Calculations on a C atom (in C12H31AlN3; bonded to 2 H, N and C; C-N 1.51 Å, C-C 1.51 Å; one of 2 alike) of reacted Al(NEt2)3 (turned into C12H31AlN3 (with H from the slab, on O)) on OH-terminated α-cristobalite SiO₂(101) bearing 4.9 single Si–OH groups per square nanometer (0.61 nm⁻² coverage) with PBEsol ΔSCF on r²SCAN+rVV10 geometries (remark: not checked against measurements; other products may be lower) yield a core-level C 1s binding-energy shift (relative to C bonded to 2 H, N and C in gaseous Al(NEt2)3) of 0.71 eV.

Calculations on a C atom (in C8H25N4Ti, which has no bond to the surface; bonded to 3 H and N; one of 8 alike) of reacted Ti(NMe2)4 (turned into C8H25N4Ti (with H from the slab, with no bond to the surface)) on 1 ML H(fcc)/Ru(0001) (0.99 nm⁻² coverage) with r²SCAN ΔSCF on r²SCAN+rVV10 geometries (remark: not checked against measurements; other products may be lower; the hole is probably overscreened in this small cell; a charge-transfer final state, so the main line may lie higher) yield a core-level C 1s binding-energy shift (relative to C bonded to 3 H and N in gaseous Ti(NMe2)4, after adding the adsorbate-free surface's work function) of 1.08 eV and a final-state (screening) part of the C 1s shift (relative to C bonded to 3 H and N in gaseous Ti(NMe2)4, after adding the adsorbate-free surface's work function) of -1.54 eV.

With PBEsol ΔSCF on r²SCAN+rVV10 geometries, we obtain for a C atom (in C6H16HfN2; bonded to 3 H and N; C-N 1.47 Å) of the adsorbed product of the step O-H* + O-Hf(NEtMe)3* → (O)2Hf(NEtMe)2* + HNEtMe (earlier: Hf(NEtMe)4 binds at O-H and loses NEtMe as HNEtMe) on HfO₂(1̄11) (monoclinic, hydroxylated, 2.3 terminal OH nm⁻² + 2.3 bridging OH nm⁻²) (0.76 nm⁻² coverage) (remark: not checked against measurements; the product may have lower forms) a core-level C 1s binding-energy shift (relative to C bonded to 3 H and N in gaseous Hf(NEtMe)4) of -0.97 eV.